Calculated properties

r²SCAN molecular dynamics predicts that the recoil ejection of Ti from the surface of fluorinated anatase TiO2(001), with 4.7 terminal F per nm² (primary knock-on atom Ti, 1.67 Å deeper than the outermost atom, 5 Ti–O bonds to the slab, directed along the normal toward vacuum, 1.28 nm² cell, 0 K) (remark: not checked against measurements; the free atom's calculated spin isn't the real one's) has a threshold recoil energy (at which the Ti leaves as TiO2) of 15.7 eV.

DD-PBE0 on HSE06 geometries gives Mg on Al's site next to Mg on Al's site in wurtzite AlN (P63mc) (charge +1, spin 3/2, about C1 symmetry, nucleus: Al with 4 N at 1.86 to 1.91 Å, 3.74 Å from the atom with the most spin) a quadrupole coupling eQVzz/h of ²⁷Al of 5.36 MHz and a net spin on the atom (in its Voronoi cell) of -0.002 electrons.

hybrid DFT (HSE06) predicts that Mg<sub>La</sub> in hexagonal La<sub>2</sub>O<sub>3</sub> has a distance from the Mg atom to its nearest neighbour, O (charge +2) of 1.97 Å, a displacement of the Mg atom from the lattice site (charge +2) of 0.51 Å, a distance from the Mg atom to its nearest neighbour, O (charge +1) of 1.98 Å, a displacement of the Mg atom from the lattice site (charge +1) of 0.50 Å, a distance from the Mg atom to its nearest neighbour, O (charge -1) of 2.02 Å and a displacement of the Mg atom from the lattice site (charge -1) of 0.67 Å.

DFT (r2SCAN) gives a freestanding [010]-oriented nanowire, 0.47 nm in diameter, of PdSi (Pnma, no. 62) (periodic Pd<sub>2</sub>Si<sub>2</sub> cell of 4 atoms, current parallel to the wire, at 300 K) (remark: not checked against measurements) a ballistic conductance (Fermi level shifted by -0.2 eV) of 1.98 G₀, a ballistic conductance (Fermi level shifted by -0.1 eV) of 1.63 G₀, a ballistic conductance (Fermi level shifted by +0.1 eV) of 1.77 G₀ and a ballistic conductance (Fermi level shifted by +0.2 eV) of 2.95 G₀.

HSE06 on r²SCAN+rVV10 geometries predicts that monoclinic (P21/c) Hf0.5Zr0.5O2 with Y on 12.5% of the cation sites and Mo on 6.25% of the cation sites (stress-free, one quasi-random Hf13Zr13Y4Mo2O64 cell) (remark: not checked against measurements) has a highest filled level relative to the polar Pca21 phase's (aligned at the anions) of 0.04 eV and a lowest empty level relative to the polar Pca21 phase's (aligned at the anions) of -0.03 eV.

r²SCAN+rVV10 predicts that Pt<sub>In</sub> in AlIn<sub>3</sub>As<sub>4</sub> (P-43m, no. 215) (alloy with ordered site occupancies) has a distance from the Pt atom to its nearest neighbour, As (charge +2) of 2.42 Å, a displacement of the Pt atom from the lattice site (charge +2) of 0.02 Å, a distance from the Pt atom to its nearest neighbour, As (charge 0) of 2.43 Å and a displacement of the Pt atom from the lattice site (charge 0) of 0.20 Å.

DFT (r2SCAN) predicts that Hf migration by the vacancy mechanism in V2AlC (P63/mmc) (on Al's site, paired with a vacancy of Al) has a magnetic moment of Hf (at the transition state) of 0 μB, a relaxation volume (at the transition state) of 5.4 Å³, a shortest Hf-V distance (at the transition state) of 2.52 Å and a shortest Hf-Al distance (at the transition state) of 2.63 Å.

HISS gives Ir<sub>Sn</sub> in rutile SnO<sub>2</sub> (P4<sub>2</sub>/mnm, no. 136) (total magnetization (μB): 2 for q = +1, 1 for q = 0) (remark: such values missed their lab check) a relaxation energy (charge +1, from the geometry of charge 0) of 0.76 eV, a Huang Rhys factor (charge +1, from the geometry of charge 0) of 12, an effective phonon energy (charge +1, along the +1/0 configuration coordinate) of 55 meV, a relaxation energy (charge 0, from the geometry of charge +1) of 0.77 eV, a Huang Rhys factor (charge 0, from the geometry of charge +1) of 12 and an effective phonon energy (charge 0, along the +1/0 configuration coordinate) of 55 meV.

hybrid DFT (HSE06) predicts that Sc on Hf's site next to Sr on Hf's site in HfZrO4 (Pc) (polar orthorhombic phase, Hf and Zr in alternate (001) planes, charge 0, spin 1/2, about C1 symmetry, nucleus: Sr with 8 O at 2.32 to 3.12 Å, part of the defect, 2.32 Å from the atom with the most spin) (remark: a lower, rearranged state exists; the isotropic part lacks core polarization) has an isotropic ⁸⁷Sr hyperfine coupling a of -19.7 MHz and an axial ⁸⁷Sr hyperfine coupling b (A∥ = a + 2b) of -7.50 MHz.

DFT (r2SCAN) predicts that the H<sub>i</sub>–Li<sub>Ga</sub> pair in alpha-GaN (charge state -1) has a Bader charge of N (one atom 1.9 Å from the defect's centre) of -1.49 e, a Bader charge of N (mean over 3 atoms 2.1 Å from the defect's centre) of -1.67 e, a Bader charge of Ga (mean over 3 atoms 3.1 Å from the defect's centre) of 1.62 e, a Bader charge of Ga (mean over 5 atoms 3.2 Å from the defect's centre) of 1.61 e, a Bader charge of Ga (mean over 3 atoms 3.4 Å from the defect's centre) of 1.59 e and a Bader charge of N (one atom 3.4 Å from the defect's centre) of -1.63 e.

r²SCAN-D4/SMD//B3LYP-D4 predicts that the wet-etch step in which aqueous NH<sub>2</sub>O⁻ breaks the SiF-Si bond at a Si(111)-like corner of the H-capped Si10 cage (associative pathway, 3 additional explicit waters, etchant concentration 1 mol/L) (remark: this method missed its lab check) has a Gibbs energy barrier at 25 °C (largest rise from the reactants or any minimum reached first) of 56.9 kJ/mol and a log10 of the Eyring rate per bond in s⁻¹ (25 °C, 1 mol/L of etchant) of 2.8.

harmonic transition-state theory on RPBE//rev-vdW-DF2 predicts that the reaction AlH2(EtCp)* → AlH(EtCp)* + H* on Al-terminated Ni2Al3(10-11) has a log10 of the backward rate constant in s⁻¹ (300 °C, per site at unit coverages) of 4.2 and a log10 of the reaction probability per collision from the gas (300 °C) of -0.4.

HSE06 + transition-state theory with a kT/h prefactor gives a regular In-O bond in the near-interface region of Al<sub>2</sub>O<sub>3</sub> on the cation-terminated (001) surface of In<sub>0.5</sub>Ga<sub>0.5</sub>As (0.5 Å into the amorphous Al2O3 from interface 1, the upper cation-terminated (001) face of In0.5Ga0.5As against Al2O3, total charge 0, reaction: among the atoms of In-O + H2, a step that breaks As-In, As-In, Ga-O, In-O and H-H and forms In-O, In-O, Ga-H and O-H) (remark: one path at one site in one model; a more direct path may be much lower; not checked against measurements) a log10 of the zero-point-corrected forward rate per second (at 125 °C) of 6.4 and a log10 of the zero-point-corrected forward rate per second (at 400 °C) of 9.3.

HSE06 on r²SCAN geometries predicts that InAlP<sub>2</sub>(P-4m2):Ge_P 6.25%, 1.4×10²¹ cm⁻³ (ordered alloy, neutral dopants in a periodic supercell, undoped r2SCAN lattice parameters, without SOC) (remark: not checked against measurements; its carriers are neither clearly free nor bound; the valence band edge is ill-defined) has a computed mean energy of the minority-spin impurity band in the gap (above the valence band edge) of 0.56 eV, a computed bottom of the minority-spin impurity band in the gap (above the valence band edge) of 0.42 eV, a computed top of the minority-spin impurity band in the gap (above the valence band edge) of 0.93 eV, a filling of the minority-spin impurity band in the gap of 0.0 %, a share on Ge of the minority-spin impurity band in the gap of 26 % and a share on Ge's neighbors of the minority-spin impurity band in the gap of 27 %.

PBEsol ΔSCF on r²SCAN geometries gives S on N's site next to Si on B's site in BN (F-43m) (charge 0, atom: S with 3 B at 1.78 to 1.79 Å and 1 Si at 2.12 Å, part of the defect) (remark: such values missed their lab check, which had only other elements) a core-level S 2p binding-energy shift (relative to S on N's site at charge +1) of -1.27 eV.

hybrid DFT (HSE06) predicts that the V<sub>F</sub>–V<sub>F</sub> pair in alpha-CaF<sub>2</sub> (lowest-energy structure taken separately for each charge) (remark: a doubtful electronic state; not checked against measurements) has a lowest principal value of the elastic dipole (positive if it expands the crystal) (charge 0) of 0.0 eV, a middle principal value of the elastic dipole (positive if it expands the crystal) (charge 0) of 1.5 eV and a highest principal value of the elastic dipole (positive if it expands the crystal) (charge 0) of 2.7 eV.

DFT (r2SCAN) predicts that Bi on Mo's site in Mo2N (I41/amd) has a Bader charge of Bi of 0.44 e, a magnetic moment of Bi of 0 μB, a relaxation volume of 10.4 Å³, a shortest Bi-N distance of 2.36 Å and a shortest Bi-Mo distance of 2.84 Å.

rev-vdW-DF2 predicts that the band of the C-H stretch of CH2 bonded to C and N (the highest in wavenumber of 4 such; one mode per cell) at the reacting site after the step Si-H* + Hf(NEt2)4 → Si-Hf(NEt2)3* + HNEt2 on H-saturated Si(100)-2×1 (two H per dimer, one on each Si) (lateral cell size 1.2 nm²) (remark: the product may have lower forms) has a harmonic wavenumber of 2969 cm-1.

r²SCAN+rVV10 predicts that wurtzite Al0.75Sc0.25N with O on 6.25% of the anion sites and compensating vacancies on 2.08% of the cation sites ((0001) film at +3% biaxial strain, one quasi-random Al35Sc12N45O3 cell, uniform polarization reversal through the layered hexagonal structure) has a spontaneous polarization (half the charge switched along c) of 94.3 μC/cm², a mean travel of the anions relative to the cations of 0.896 Å and an effective charge of an anion over its travel of -3.03 e.

LAK on r²SCAN geometries predicts that an O atom (bonded to 1 Ga and 2 Zn; 3.44 Å from the defect) at an O vacancy (charge 0; the missing O was bonded to 2 In and 1 Zn; nearest metals In at 1.7 Å, In at 1.9 Å, Zn at 2.0 Å, Zn at 2.9 Å and Ga at 3.6 Å) in a-In–Ga–Zn–O with cation ratio In:Ga:Zn = 2:1:2 (remark: such values missed their lab check; a learned potential made the glass) has a quadrupole coupling C_Q of ¹⁷O of 3.78 MHz.

transition-state theory with Eckart tunneling on r²SCAN-D4//ωB97X-D3(BJ) gives the gas-phase formation of Hf(SiCl<sub>3</sub>)F<sub>3</sub> and HF from HfF<sub>4</sub> and SiHCl<sub>3</sub> by silylation (remark: not checked against measurements) a log10 of the rate constant in cm³ molecule⁻¹ s⁻¹ (100 °C, high-pressure limit) of -40.6, a log10 of the rate constant in cm³ molecule⁻¹ s⁻¹ (200 °C, high-pressure limit) of -34.8, a log10 of the rate constant in cm³ molecule⁻¹ s⁻¹ (300 °C, high-pressure limit) of -31.1 and a log10 of the rate constant in cm³ molecule⁻¹ s⁻¹ (400 °C, high-pressure limit) of -28.6.

DFT (r2SCAN) gives an O atom (bonded to 1 In and 3 Zn; 3.09 Å from the defect) at an O vacancy with one H 4.1 Å away (charge -1; as H on metal; the missing O was bonded to 1 In and 3 Zn; the metals nearest to the vacant site are In at 1.4 Å, Zn at 1.8 Å, Zn at 2.1 Å, Zn at 2.7 Å and Zn at 3.3 Å) in amorphous In-Zn oxide (In:Zn = 1:3) (remark: such values missed their lab check; a learned potential made the glass; it may ionize in a larger cell; metals trap two of the electrons, and in HSE06 such forms are almost never as stable as charge +1) a quadrupole coupling C_Q of ¹⁷O of -2.64 MHz and a field-gradient asymmetry η of 0.28.

a mean-field microkinetic model on r²SCAN+rVV10//rev-vdW-DF2 (worse than guessing on published processes) predicts that thermal ALD of Ni on Ni(111) from Ni(iPr-dad)2, then N2H4 (doses: 10 Pa for 2 s then 100 Pa for 10 s, with 5 s purges, iPr-dad: 1,4-diisopropyl-1,4-diazabutadiene) (remark: this model missed its lab check; the model has no sink for the precursor's carbon, so any that stays limits growth; saturation is unsure, as dense layers rebuild the surface) has a lowest temperature of the ALD window (scanned from 50 to 400 °C) of 300 °C.

r²SCAN ΔSCF on r²SCAN+rVV10 geometries gives a W atom (in F6W; bonded to 6 F, and to O of the surface) of reacted WF6 (split into F5W (on O and Zn) and F (on Zn)) on wurtzite ZnO(10-10) fluorinated to 11.9 F/nm² (areal coverage of 0.75 per square nanometer) (remark: not checked against measurements; the surface is metastable, as it has a lower form; other products may be lower; less sure for a transition metal in a compound) an initial-state part of the W 4f7/2 shift (relative to W bonded to 6 F in gaseous WF6) of -0.14 eV.

r²SCAN molecular dynamics predicts that the recoil ejection of HfF from the surface of amorphous HfO<sub>2</sub> after 2.5 per nm² O-to-2 F replacements on the bare surface (HfF with its bridging ligands kicked collectively along the outward normal, 3 Hf–O + 3 Hf–F + 1 F–Hf bonds to the surface, Hf depth 2.83 Å below the top atom, cell area 1.19 nm², 0 K) (remark: not checked against measurements; a learned potential made the glass) has an outward kinetic energy left to the HfF4 once it has escaped (estimated after a recoil of 29.93 eV) of 13.89 eV.

HSE06-D3(BJ)//r²SCAN+rVV10 predicts that the etch step COF2(g) → COF (on 1 Al and 1 O) + F (on 1 Al) (COF2 breaking its C-F bond) on pristine (1-102) facet of α-Al<sub>2</sub>O<sub>3</sub> (periodic slab with a lateral area of 1.22 nm²) (remark: not checked against measurements) has an adsorption energy before reaction (negative if bound) of -0.40 eV and a reaction energy (from the separated reactants to the product) of -2.52 eV.

rev-vdW-DF2 gives an ordered monolayer of the amine C10H6F17N (R-NH2 → RNH2*, R = 1H,1H,2H,2H-perfluorodecyl) on bare Au(111) (2.75 molecules per nm², 1 per cell) (remark: this kind of calculation missed its lab check; such changes were mostly too negative; without the herringbone reconstruction) a change in work function on coating of -1.26 eV.

ωB97M-V//r²SCAN+rVV10 with a CCSD(T) cluster correction gives the reaction O-SbBr2* + H2O → O-SbBr(OH)* + HBr (co-reactant's ligand exchange; following O-H* + SbBr3 → O-SbBr2* + HBr; the grafted Sb is bonded to one O of the surface) on SiO<sub>2</sub>(101) surface (α-cristobalite) bearing 4.9 OH/nm² as single silanols (1.63 nm² slab cell) (remark: r2SCAN+rVV10 missed its lab check on barriers; a barrierless path may exist; a lower path may exist) an activation barrier (from the adsorbed state) of 1.03 eV, a transition-state energy (relative to the separated reactants) of 0.37 eV, a reverse barrier (from the adsorbed products) of 0.11 eV and an overall barrier (largest rise from any state to a later one, desorption included) of 1.18 eV.

PBEsol ΔSCF on r²SCAN+rVV10 geometries gives a Cl atom (in Cl3Ti; bonded to Ti) of the adsorbed product of the step TiCl4 → TiCl3* + Cl* on bare Al(111) (coverage 0.91 per nm²) (remark: not checked against measurements; the product may have lower forms) a core-level Cl 2p3/2 binding-energy shift (relative to Cl bonded to Ti in gaseous TiCl4, after adding the adsorbate-free surface's work function) of -3.47 eV.

PBE0-D3(BJ)//ωB97X-D3(BJ) gives the pre-reaction complex of the gas-phase protolysis ZrF<sub>4</sub> + HN(CH<sub>3</sub>)<sub>2</sub> → Zr(N(CH<sub>3</sub>)<sub>2</sub>)F<sub>3</sub> + HF (total electron spin 0) (remark: not checked against measurements) an enthalpy at 298 K relative to the separated reactants of -105.0 kJ/mol.

r²SCAN with a full core hole gives a hydroxyl's O at interstitial H (charge +1) in underdense amorphous InGaZnO<sub>4</sub> of density 5.24 g/cm³ (remark: such values missed their lab check; a learned potential made the glass; some sites aren't minima in HSE06; some sites include a lasting rearrangement of the glass) a shift of the onset of the O K-edge absorption (relative to the same atom without the defect, highest of 36 sites) of 2.70 eV, a scatter (1σ) of the shift of the onset of the O K-edge absorption (over 36 sites) of 0.31 eV, a shift of the onset of the O K-edge absorption (relative to the same atom without the defect, mean over the 5 sites where it's bonded to 1 Ga and 1 Zn) of 1.65 eV, a shift of the onset of the O K-edge absorption (relative to the same atom without the defect, mean over the 4 sites where it's bonded to 2 In) of 1.85 eV, a shift of the onset of the O K-edge absorption (relative to the same atom without the defect, mean over the 6 sites where it's bonded to 2 In and 1 Zn) of 2.08 eV and a shift of the onset of the O K-edge absorption (relative to the same atom without the defect, mean over the 5 sites where it's bonded to 1 In and 1 Ga) of 2.08 eV.

PBEsol on HSE06 geometries gives Mg on In's site next to Zr on In's site in bixbyite In2O3 (Ia-3) (charge +1, spin 1/2, on the In site with 6 O at a mean 2.18 Å and the In site with 6 O at a mean 2.19 Å, about C1 symmetry, nucleus: In with 6 O at 2.12 to 2.32 Å, 4.82 Å from the atom with the most spin) (remark: the isotropic part lacks core polarization) an isotropic ¹¹⁵In hyperfine coupling a of -73.6 MHz and an axial ¹¹⁵In hyperfine coupling b (A∥ = a + 2b) of 2.70 MHz.